Simulation summary

Hf3Si, film with its surfaces parallel to the (111) planes, about 7 Å thick by rMGGAC -> work function 4.1 eV
HfGaAl (space group P4/nmm), (001) surface, 7.0 Å film by PBEsol -> work function 4.2 eV
Ir2MnTe6(010) (space group C2/m), 5.9 Å film by HSE06 -> work function 5.0 eV
Ir5ZnAl4 (space group P4/mmm), (110) surface, 8.4 Å film by HSE06 -> work function 5.1 eV
PtAl4Ge, film with its surfaces parallel to the (101) planes, about 14 Å thick (on the ordered crystal's own axes), with Ga for the outermost Al by PBEsol -> work function 4.2 eV
MgZr2 (space group C2/m), (10-11) surface, 5.5 Å film by HSE06 -> work function 3.5 eV
Hf2Sn(001) (space group I4/mmm), 4.8 Å film by vdW-DF-C09 -> work function 3.1 eV
BaSrGe3 (space group Cmcm), (001) surface, 4.2 Å film by PBEsol -> work function 3.0 eV
Ti3IrO(110) (space group Cmcm), 8.6 Å film by r²SCAN+rVV10 (remark: doubtful: the cells may differ in a second way, such as a distortion that only some of them made, so their differences needn't come from the stated change) -> work function 3.2 eV
CaMgBi (space group I4/mmm), (100) surface, 6.8 Å film by r²SCAN+SOC -> work function 3.5 eV
BaLa3(110) (space group P4/mmm), 13.1 Å film by LDA -> work function 2.8 eV
Rh2Zn4GeSi(11-20) (space group P-6m2), 8.1 Å film by optB88-vdW -> work function 4.9 eV
Y2Cu2Ga (space group C2/c), (010) surface, 10.8 Å film by rMS-RPBEl -> work function 3.2 eV
WNi8(001) (space group I4/mmm), 7.1 Å film by PBEsol -> work function 5.0 eV
MgAgBi(110) (space group F-43m), 16.4 Å film by PBEsol -> work function 4.1 eV
CoNi3Cu2, film with its surfaces parallel to the (0001) planes, about 12 Å thick by HSE06 (remark: doubtful: the run may have ended in a false, metastable or unconverged electronic or spin state) -> work function 5.3 eV
YScSb2(100) (space group Pmmn), 8.4 Å film by r²SCAN -> work function 4.1 eV
lithium ytterbium oxide (LiYbO2), film with its surfaces parallel to the (001) planes, about 7 Å thick, with Fe for the outermost Yb by PBEsol -> work function 4.8 eV
Pd2AuTe6(10-10) (space group P-31m), 12.3 Å film by HSE06 -> work function 5.0 eV
ScCo (space group Pm-3m), (110) surface, 13.0 Å film by r²SCAN -> work function 4.1 eV
Ta8Nb5(100) (space group P-1), 15.7 Å film by HSE03 -> work function 4.1 eV
ScIrCoIn(110) (space group F-43m), 8.9 Å film by PBEsol -> work function 4.3 eV
Ti4NbGa3(101) (space group I4/mcm), 11.2 Å film by HSE06 -> work function 3.9 eV
Au2ZnAl2(010) (space group Pmmn), 6.5 Å film by r²SCAN (remark: doubtful) -> work function 4.5 eV